DFT results

Crystal; Space group; System; Functional; Result; lab value
Pt45Zn10Sb5N; P4/m, tetragonal; spin polarisation off; DFT-r2SCAN; "density 17.90 g/cc; atomization energy per atom 4.99 eV per atom; DOS(EF) 0.589 per eV per atom"; -
Pd7In; I4/mmm, tetragonal; -; DFT-r2SCAN; "density 11.57 g/cc; energy relative to competing phases 9 meV per atom; atomization energy per atom 4.14 eV per atom; DOS(EF) 1.21 per eV per atom"; -
Ti4In2C; I4_1/amd, tetragonal; -; DFT-r2SCAN; "density 6.29 g/cc; energy relative to competing phases 29 meV per atom; atomization energy per atom 4.97 eV per atom; DOS(EF) 0.41 per eV per atom"; -
CaCdHf2O6; R3, rhombohedral; -; DFT-r2SCAN; "density 7.55 g/cc; energy relative to competing phases 25 meV per atom; atomization energy per atom 6.50 eV per atom"; -
DyNi2B2C; I4/mmm, tetragonal; -; DFT-r2SCAN; "density 8.11 g/cc; energy relative to competing phases -38 meV per atom; DOS(EF) 0.53 per eV per atom"; -
Sb2O2(SO3); Aem2, orthorhombic; -; r2SCAN+rVV10; "density 5.02 g/cc; energy relative to competing phases 105 meV per atom; atomization energy per atom 4.18 eV per atom"; -
Au3SnP7; P2_1/m, monoclinic; -; r2SCAN+rVV10; "density 7.28 g/cc; energy relative to competing phases -14 meV per atom; atomization energy per atom 3.74 eV per atom"; -
zinc-blende InSb; F-43m, cubic; spin polarisation off; r2SCAN+rVV10; "density 5.67 g/cc; atomization energy per atom 2.92 eV per atom"; "InSb (cubic, F-43m): density 5.74 g/cm³ (at the melting point); InSb (zincblende, F-43m): cohesive energy 2.79 eV per atom (298 K, atomization enthalpy from thermochemical data)"